Simulation summary

ordered MgSe0.5S0.5 (space group R3m, #160); HSE06+D3; calculated band gap Eg: 3.90 eV